Computed values

r2SCAN-D4/SMD//B3LYP-D4 run on the aqueous cleavage of the Ge-H bond of GeH(SiH3)2-H (a cluster model of SiGe) by NH2O⁻, 3 further explicit waters, etchant at 1 mol/L, direct path with no adduct (remark: this method missed its lab check) finished: relative Gibbs energy of the pre-reactive complex (25 °C, separated reactants as zero) = 27.7 kJ/mol, Gibbs energy of the activated complex minus that of the isolated reactants at 25 °C (Ge–O formation and Ge–H rupture with 2-fold hydrogen transfer) = 112.8 kJ/mol, free energy of the product complex with respect to the isolated reactants at 25 °C = 26.2 kJ/mol
LC-ωPBE-D3(BJ)/SMD//B3LYP-D4 run on the aqueous cleavage of the Si-O bond of SiF3-OSi(OH)3 (a cluster model of SiO2) by water, 2 further explicit waters, in pure water, associative path (remark: this method missed its lab check) finished: relative Gibbs energy of the pre-reactive complex (25 °C, separated reactants as zero) = 14.3 kJ/mol, Gibbs free energy change at 25 °C from the separated reactants to transition state 1 (Si-O bond-forming step) = 24.2 kJ/mol, Gibbs free energy at 25 °C of adduct intermediate Int1 referenced to the infinitely separated reactants = 4.3 kJ/mol, TS2 free energy referenced to the free reactants (H-transfer step, T = 25 °C) = 8.3 kJ/mol, ΔG(separated reactants → adduct Int2) at 25 °C = 7.9 kJ/mol, Gibbs free energy of TS3 (H transfer) relative to the separated reactants at 25 °C = 26.0 kJ/mol
ωB97M-V/SMD//B3LYP-D4 run on Si–O bond cleavage in Si(OH)3-OH by H2O in the aqueous phase, associative pathway in pure water, 6 extra explicit H2O (remark: this method missed its lab check) finished: relative Gibbs energy of the pre-reactive complex (25 °C, separated reactants as zero) = 5.4 kJ/mol, Gibbs free energy at 25 °C of adduct intermediate Int1 referenced to the infinitely separated reactants = 74.8 kJ/mol, Gibbs free energy of TS2 (2 H transfers) relative to the separated reactants at 25 °C = 79.3 kJ/mol, ΔG(separated reactants → adduct Int2) at 25 °C = 52.5 kJ/mol, Gibbs free energy change from the isolated reactants to transition state 3 (silicon–oxygen bond scission) at 25 °C = 52.5 kJ/mol, free energy of the product complex with respect to the isolated reactants at 25 °C = 9.8 kJ/mol
r2SCAN-D4/SMD//B3LYP-D4 run on F⁻-induced rupture of the Si–Si bond in the model silicon cluster SiH(OH)2-SiH3 in water with NH4⁺ present, associative mechanism, 3 additional explicit waters, preformed etchant complex at 1 mol/L (remark: this method missed its lab check) finished: relative Gibbs energy of the pre-reactive complex (25 °C, separated reactants as zero) = 1.1 kJ/mol, Gibbs free energy change at 25 °C from the separated reactants to transition state 1 (Si-F bond-forming step) = 35.4 kJ/mol, Gibbs free energy at 25 °C of adduct intermediate Int1 referenced to the infinitely separated reactants = 24.2 kJ/mol, ΔG(TS2, Si–Si cleavage) vs. separated reactants at 25 °C = 46.8 kJ/mol, second-intermediate free energy referenced to the free reactants (bond broken, entering group bonded to the centre, 25 °C) = 20.2 kJ/mol, free energy of the product complex with respect to the isolated reactants at 25 °C = -92.1 kJ/mol
r2SCAN-D4/SMD//B3LYP-D4 run on F⁻ attack on a SiH2(GeH3)-GeH3 cluster representing SiGe with Si–Ge bond rupture in aqueous medium, 6 extra explicit H2O, [etchant] = 1 M, associative pathway (remark: this method missed its lab check) finished: relative Gibbs energy of the pre-reactive complex (25 °C, separated reactants as zero) = 16.9 kJ/mol, Gibbs free energy change at 25 °C from the separated reactants to transition state 1 (Si-F bond-forming step) = 50.3 kJ/mol, Gibbs free energy at 25 °C of adduct intermediate Int1 referenced to the infinitely separated reactants = 44.2 kJ/mol, second-intermediate free energy referenced to the free reactants (bond broken, entering group bonded to the centre, 25 °C) = 75.8 kJ/mol, Gibbs energy at 25 °C of the third reaction intermediate (bond broken, new group bonded to the center) minus that of the separated reactants = 70.3 kJ/mol, relative Gibbs energy of TS4 (hydrogen transfer, 25 °C, separated reactants taken as zero) = 72.5 kJ/mol
PBE0-D3(BJ)/SMD//B3LYP-D4 run on the aqueous cleavage of the Si-O bond of Si(OH)2-O in the ring Si(OH)2O(SiH2O)3 (a cluster model of SiO2) by two HF, 3 further explicit waters, etchant at 1 mol/L, its parts already together, associative path (remark: this method missed its lab check) finished: relative Gibbs energy of the pre-reactive complex (25 °C, separated reactants as zero) = 22.9 kJ/mol, Gibbs free energy change at 25 °C from the separated reactants to transition state 1 (Si-F bond-forming step) = 59.9 kJ/mol, Gibbs free energy at 25 °C of adduct intermediate Int1 referenced to the infinitely separated reactants = 49.2 kJ/mol, ΔG(separated reactants → adduct Int2) at 25 °C = 26.5 kJ/mol, ΔG‡(TS3) relative to separated reactants (Si–O scission + 4 H transfers, 25 °C) = 53.7 kJ/mol, free energy of the product complex with respect to the isolated reactants at 25 °C = 10.6 kJ/mol
PBE0-D3(BJ)/SMD//B3LYP-D4 run on the aqueous cleavage of the Si-N bond of SiF3-N(SiH3)2 (a cluster model of silicon nitride) by H3PO4, 6 further explicit waters, etchant at 1 mol/L, associative path (remark: this method missed its lab check) finished: relative Gibbs energy of the pre-reactive complex (25 °C, separated reactants as zero) = 33.1 kJ/mol, ΔG_TS1 referenced to the separate reactants (Si–O bond making and H transfer, T = 25 °C) = 38.3 kJ/mol, Gibbs free energy at 25 °C of adduct intermediate Int1 referenced to the infinitely separated reactants = 6.7 kJ/mol, TS2 free energy referenced to the free reactants (H-transfer step, T = 25 °C) = 34.7 kJ/mol, ΔG(separated reactants → adduct Int2) at 25 °C = 16.0 kJ/mol, Gibbs free energy change from the isolated reactants to transition state 3 (silicon–nitrogen bond scission) at 25 °C = 34.5 kJ/mol
ωB97M-V/C-PCM//B3LYP-D4 run on Si(OSiH3)(OH)2-OH + HF2⁻ + NH4⁺ reaction (aqueous, Si-O cleavage, SiO2 cluster model), associative mechanism, 3 additional explicit waters, preformed etchant complex at 1 mol/L (remark: this method missed its lab check) finished: relative Gibbs energy of the pre-reactive complex (25 °C, separated reactants as zero) = 10.0 kJ/mol, ΔG_TS1 referenced to the separate reactants (Si–F bond making and H transfer, T = 25 °C) = 47.1 kJ/mol, Gibbs free energy at 25 °C of adduct intermediate Int1 referenced to the infinitely separated reactants = 32.8 kJ/mol, ΔG(separated reactants → adduct Int2) at 25 °C = 27.0 kJ/mol, G(INT3, adduct) − G(separated reactants) at 25 °C = 29.3 kJ/mol, Gibbs free energy change from the isolated reactants to transition state 3 (silicon–oxygen bond scission) at 25 °C = 34.7 kJ/mol
PBE0-D3(BJ)/SMD//B3LYP-D4 run on the aqueous cleavage of the Ga-O bond of GaF2(H2O)-OGa(OH)2(H2O) (a cluster model of Ga2O3) by HCl, 3 further explicit waters, etchant at 1 mol/L, its parts already together, a path on which the metal first binds the new group (remark: this method missed its lab check; includes the metal's uptake of water; the metal may hold too few waters; forms with a further bridge, which can be much lower, were left out) finished: relative Gibbs energy of the pre-reactive complex (25 °C, separated reactants as zero) = -36.5 kJ/mol, Gibbs free energy change at 25 °C from the separated reactants to transition state 1 (Ga-Cl bond-forming step) = -13.2 kJ/mol, ΔG of the intermediate vs. separated reactants (bond intact, new ligand other than H2O on the metal, 25 °C) = -41.3 kJ/mol, ΔG(isolated reactants → transition state 2) for cleavage of the Ga–O bond at 25 °C = -11.8 kJ/mol
DLPNO-CCSD(T)/CBS//B3LYP-D4 plus ωB97M-V/SMD solvation run on water-phase oxidation of Si-Si in the silicon model cluster SiH(OH)2-SiH3 by H2O2 with the F⁻ anion, nonconcerted oxidation, 3 additional explicit H₂O, 1 M preformed etchant complex (remark: this method missed its lab check) finished: relative Gibbs energy of the pre-reactive complex (25 °C, separated reactants as zero) = 6.3 kJ/mol, ΔG_TS1 referenced to the separate reactants (Si–O bond making and H transfer, T = 25 °C) = 58.0 kJ/mol, G(adduct intermediate) − G(separated reactants) at 25 °C = 52.5 kJ/mol, free energy of the second transition state (formation of the Si-O bond, cleavage of the Si-Si and O-O bonds and 2 hydrogen transfers) with respect to the isolated reactants at 25 °C = 58.1 kJ/mol, free energy of the product complex with respect to the isolated reactants at 25 °C = -547.5 kJ/mol
ωB97M-V/C-PCM//B3LYP-D4 run on the aqueous cleavage of the Ge-Ge bond of GeH2(GeH3)-GeH3 (a cluster model of germanium) by OH⁻, 1 further explicit water, etchant at 1 mol/L, direct path with no adduct (remark: this method missed its lab check; with so few waters the separated reactants lie too high, so the etchant seems too reactive) finished: relative Gibbs energy of the pre-reactive complex (25 °C, separated reactants as zero) = 34.2 kJ/mol, G(intermediate) − G(separated reactants) at 25 °C (bond broken, new group on the center) = 28.1 kJ/mol, TS2 free energy referenced to the free reactants (H-transfer step, T = 25 °C) = 73.2 kJ/mol, free energy of the product complex with respect to the isolated reactants at 25 °C = 33.2 kJ/mol
ωB97M-V/C-PCM//B3LYP-D4 run on the aqueous cleavage of the Ge-Ge bond of Ge(OGeH3)(GeH3)2-GeH3 (a cluster model of germanium under its native oxide) by OH⁻, 3 further explicit waters, etchant at 1 mol/L, direct path with no adduct (remark: this method missed its lab check) finished: relative Gibbs energy of the pre-reactive complex (25 °C, separated reactants as zero) = 40.1 kJ/mol, TS2 free energy referenced to the free reactants (H-transfer step, T = 25 °C) = 76.1 kJ/mol, free energy of the product complex with respect to the isolated reactants at 25 °C = 17.2 kJ/mol
r2SCAN-D4/SMD//B3LYP-D4 run on H3PO4-mediated hydrolytic cleavage of the Si–Si bond of the silicon model cluster SiF3-SiH3 in water, 3 extra explicit H2O, [etchant] = 1 M, associative pathway (remark: this method missed its lab check) finished: relative Gibbs energy of the pre-reactive complex (25 °C, separated reactants as zero) = 15.7 kJ/mol, first transition-state Gibbs energy referenced to infinitely separated reactants (silicon–oxygen bond formation and 2 hydrogen transfers, 25 °C) = 33.5 kJ/mol, G(adduct intermediate) − G(separated reactants) at 25 °C = 12.2 kJ/mol, ΔG(TS2) vs. separated reactants (Si–Si cleavage, 2 H transfers, 25 °C) = 105.2 kJ/mol, free energy of the product complex with respect to the isolated reactants at 25 °C = -86.5 kJ/mol
LC-ωPBE-D3(BJ)/SMD//B3LYP-D4 run on HF-induced Ti–N bond rupture in the oxidized titanium nitride surface model TiF3-NH2 under aqueous conditions, pathway with the entering group first bound to the metal, at 1 M etchant with 3 more explicit waters (remark: this method missed its lab check; includes the metal's uptake of water; the metal may hold too few waters) finished: relative Gibbs energy of the pre-reactive complex (25 °C, separated reactants as zero) = -92.8 kJ/mol, ΔG_TS1 referenced to the separate reactants (Ti–F bond making and H transfer, T = 25 °C) = -65.6 kJ/mol, ΔG of the intermediate vs. separated reactants (bond intact, new ligand other than H2O on the metal, 25 °C) = -130.9 kJ/mol, ΔG(isolated reactants → transition state 2) for cleavage of the Ti–N bond at 25 °C = -67.5 kJ/mol, free energy of the product complex with respect to the isolated reactants at 25 °C = -134.3 kJ/mol
ωB97M-V/SMD//B3LYP-D4 run on the aqueous cleavage of the Si-O bond of SiF3-OSi(OH)3 (a cluster model of SiO2) by H3PO4, 1 further explicit water, etchant at 1 mol/L, associative path (remark: this method missed its lab check) finished: relative Gibbs energy of the pre-reactive complex (25 °C, separated reactants as zero) = 11.3 kJ/mol, Gibbs free energy at 25 °C of adduct intermediate Int1 referenced to the infinitely separated reactants = 3.5 kJ/mol, ΔG‡(TS2) with respect to the separated reactants for Si–O bond formation at 25 °C = 31.2 kJ/mol, ΔG(separated reactants → adduct Int2) at 25 °C = 22.6 kJ/mol, G(INT3, adduct) − G(separated reactants) at 25 °C = 34.6 kJ/mol, Gibbs free energy change at 25 °C on going from the separated reactants to transition state 4 (breaking of the Si-O bond) = 45.9 kJ/mol
LC-ωPBE-D3(BJ)/SMD//B3LYP-D4 run on aqueous-phase Si–Br bond cleavage by H2O in a Si(SiH3)3–Br cluster representing silicon after halogen etching, without additional explicit water molecules, etchant 1 mol L⁻¹, direct path (no adduct) (remark: this method missed its lab check) finished: relative Gibbs energy of the pre-reactive complex (25 °C, separated reactants as zero) = 18.9 kJ/mol, free energy of the product complex with respect to the isolated reactants at 25 °C = 48.8 kJ/mol
ωB97M-V/C-PCM//B3LYP-D4 run on cleavage of Si-C in SiF3-CH2SiH3 by 2 HF (aq), cluster model of SiC or SiCO, associative mechanism, 3 additional explicit waters, preformed etchant complex at 1 mol/L (remark: this method missed its lab check) finished: relative Gibbs energy of the pre-reactive complex (25 °C, separated reactants as zero) = 37.4 kJ/mol, ΔG_TS1 referenced to the separate reactants (Si–F bond making and H transfer, T = 25 °C) = 53.7 kJ/mol, G(adduct intermediate) − G(separated reactants) at 25 °C = 45.4 kJ/mol, Gibbs energy of the second transition state relative to the separated reactants, Si–F forms, Si–C breaks and H transfer, 25 °C = 155.1 kJ/mol, free energy of the product complex with respect to the isolated reactants at 25 °C = -68.8 kJ/mol
ωB97M-V/C-PCM//B3LYP-D4 run on oxidation of the Si–Ge bond in SiGe (modeled by the cluster SiH2(OH)-GeH3) by H2O2 combined with HF in aqueous solution, nonconcerted oxidation, 3 additional explicit H₂O, 1 M preformed etchant complex (remark: this method missed its lab check) finished: relative Gibbs energy of the pre-reactive complex (25 °C, separated reactants as zero) = 22.4 kJ/mol, first transition-state Gibbs energy referenced to infinitely separated reactants (silicon–oxygen bond formation and 5 hydrogen transfers, 25 °C) = 67.7 kJ/mol, G(adduct intermediate) − G(separated reactants) at 25 °C = 34.3 kJ/mol, relative free energy of TS2 with respect to the isolated reactants (Ge-O formation, Si-Ge and O-O bond cleavage, transfer of 3 H, at 25 °C) = 90.7 kJ/mol, free energy of the product complex with respect to the isolated reactants at 25 °C = -446.9 kJ/mol
r2SCAN-D4/SMD//B3LYP-D4 run on combined attack of HF and H3O⁺ on a GaF2(H2O)-NHGa(OH)2(H2O) cluster representing GaN with Ga–N bond rupture in aqueous medium, 3 extra explicit H2O, [preassociated etchant] = 1 M, via initial coordination of the entering group to the metal (remark: this method missed its lab check; includes the metal's uptake of water; the metal may hold too few waters; forms with a further bridge, which can be much lower, were left out) finished: relative Gibbs energy of the pre-reactive complex (25 °C, separated reactants as zero) = -45.9 kJ/mol, ΔG_TS1 referenced to the separate reactants (Ga–F bond making and H transfer, T = 25 °C) = -41.8 kJ/mol, ΔG of the intermediate vs. separated reactants (bond intact, new ligand other than H2O on the metal, 25 °C) = -57.6 kJ/mol, Gibbs free energy of TS2 (Ga–N bond cleavage with H transfer) relative to the separated reactants at 25 °C = 3.4 kJ/mol, free energy of the product complex with respect to the isolated reactants at 25 °C = -93.4 kJ/mol
r2SCAN-D4/SMD//B3LYP-D4 run on aqueous oxidation of the Ge-H bond of GeH2(GeH3)-H (a germanium cluster model) by H2O2 with NH3, 3 extra explicit H2O, preassociated etchant at 1 mol/L, concerted oxidation (remark: this method missed its lab check) finished: relative Gibbs energy of the pre-reactive complex (25 °C, separated reactants as zero) = 27.9 kJ/mol, ΔG‡ (separated-reactant reference), Ge-O and H-O formation with Ge-H and O-O rupture and H transfer, 25 °C = 96.2 kJ/mol, free energy of the product complex with respect to the isolated reactants at 25 °C = -326.0 kJ/mol
ωB97M-V/C-PCM//B3LYP-D4 run on Si–O bond cleavage in Si(OH)3-OSiH3 (a cluster model of SiO2) by H3PO4 in aqueous solution, 3 extra explicit H2O, [etchant] = 1 M, associative pathway (remark: this method missed its lab check) finished: relative Gibbs energy of the pre-reactive complex (25 °C, separated reactants as zero) = 6.3 kJ/mol
LC-ωPBE-D3(BJ)/SMD//B3LYP-D4 run on combined attack of H3PO4 and H3O⁺ on a SiF3-OSiH3 cluster representing SiO2 with Si–O bond rupture in aqueous medium, associative mechanism, 3 additional explicit waters, preformed etchant complex at 1 mol/L (remark: this method missed its lab check) finished: relative Gibbs energy of the pre-reactive complex (25 °C, separated reactants as zero) = 34.6 kJ/mol, Gibbs free energy change at 25 °C from the separated reactants to transition state 1 (Si-O bond-forming step) = 43.5 kJ/mol, Gibbs free energy at 25 °C of adduct intermediate Int1 referenced to the infinitely separated reactants = 22.5 kJ/mol, TS2 free energy referenced to the free reactants (H-transfer step, T = 25 °C) = 41.1 kJ/mol, ΔG(separated reactants → adduct Int2) at 25 °C = 40.3 kJ/mol, free energy of the product complex with respect to the isolated reactants at 25 °C = 32.3 kJ/mol
LC-ωPBE-D3(BJ)/SMD//B3LYP-D4 run on the aqueous cleavage of the Si-N bond of Si(OH)2F-NHSiH3 (a cluster model of silicon nitride) by H2F3⁻, 3 further explicit waters, etchant at 1 mol/L, associative path (remark: this method missed its lab check) finished: relative Gibbs energy of the pre-reactive complex (25 °C, separated reactants as zero) = 6.2 kJ/mol, ΔG_TS1 referenced to the separate reactants (Si–F bond making and H transfer, T = 25 °C) = 51.7 kJ/mol, G(adduct intermediate) − G(separated reactants) at 25 °C = -8.9 kJ/mol, ΔG(isolated reactants → transition state 2) for cleavage of the Si–N bond at 25 °C = 3.3 kJ/mol, free energy of the product complex with respect to the isolated reactants at 25 °C = -36.7 kJ/mol
LC-ωPBE-D3(BJ)/SMD//B3LYP-D4 run on the aqueous oxidation of the Si-Si bond of SiF2-Si on an edge of a ten-atom cage cut from silicon and capped with H, as on a (100) face (a cluster model of silicon) by peracetic acid with HF, 3 further explicit waters, etchant at 1 mol/L, its parts already together, multistep oxidation (remark: this method missed its lab check) finished: relative Gibbs energy of the pre-reactive complex (25 °C, separated reactants as zero) = 22.5 kJ/mol, ΔG_TS1 referenced to the separate reactants (Si–O bond making and H transfer, T = 25 °C) = 38.2 kJ/mol, G(adduct intermediate) − G(separated reactants) at 25 °C = 40.0 kJ/mol, free energy of the second transition state (formation of the Si-O bond, cleavage of the Si-Si and O-O bonds and 2 hydrogen transfers) with respect to the isolated reactants at 25 °C = 72.3 kJ/mol, free energy of the product complex with respect to the isolated reactants at 25 °C = -502.5 kJ/mol